DFT results

Au₄Si (I-42m)
functional: r²SCAN
bulk elastic modulus: 123 GPa

O₁₅P₅W (P2₁/m)
functional: r2SCAN+U+rVV10
bulk elastic modulus: 37 GPa

Zr2MoO4(PO4)2 (Pbcn)
functional: r²SCAN
bulk elastic modulus: 67 GPa

C₁₆H₂₀O (P2₁)
functional: r2SCAN+rVV10
bulk elastic modulus: 11 GPa

Cu₆MnS₁₀Y₄ (P-1)
functional: r²SCAN
bulk elastic modulus: 89 GPa

Ba₂GaGe (P2₁/m)
functional: r²SCAN
bulk elastic modulus: 29 GPa

AsCuF₅ (C2/c)
functional: r2SCAN+rVV10
bulk elastic modulus: 29 GPa

AgO₇Se₂Ta (Cmcm)
functional: r2SCAN+rVV10
bulk elastic modulus: 53 GPa